Calculated properties

compound	space group	functional	remark	enthalpy of formation [eV/atom]
tetragonal Hf$_{3}$Mo$_{4}$	I4/mmm, No. 139	PET-MAD-S 1.6 (machine-learned potential)	-	-0.05
CsRb3Gd4S8	R-3m	HSE	-	-2.01
hexagonal RaIrPdSe$_{6}$	P$\bar{6}$m2, No. 187	GGA-PBEsol	-	-0.42
orthorhombic Hf$_{2}$AuAg	Pmma, No. 51	GGA-PBEsol	-	-0.38
cubic TiRh$_{2}$Al	Fm$\bar{3}$m, No. 225	RPA@PBEsol	doubtful: it includes the strain energy of another functional's geometry	-0.99
tetragonal YFe$_{2}$Al$_{2}$	I4/mmm, No. 139	GGA-PBEsol	-	-0.22
MgMoMn2B4	Pmmm	GGA-PBEsol	-	-0.38
orthorhombic MnFe$_{4}$Co$_{3}$	Pmm2, No. 25	r²SCAN	doubtful: it includes the strain energy of another functional's geometry	0.30